When Ca3InGa2 in P4/mmm is calculated with DFT-r2SCAN, the lightness in the CIE L*a*b* color space is 83, the color coordinate a* is 5, the b* (CIELAB color) is 11 and the C* value in CIELAB color space is 12.